Compound; Space group; Case; Method; Remark; Result; experiment
CuTi2W; P4/mmm; (110) surface, 6.7 Å thick film; HSE06; doubtful: it includes the strain energy of another functional's geometry; surface formation energy 2.39 J/m²; -
Mg2SiO4; Cmc21; Re substituting for Si, 1 in 6; LDA; doubtful: the moment doesn't fit the electron count, so bands are partly filled on this k-mesh; "calculated largest Eg near the Fermi energy 1.487 eV; calculated gap between the highest occupied and lowest unoccupied levels 0.000 eV"; undoped Mg2SiO4 (forsterite, olivine, Pnma): band gap = 8.8 eV (approximate)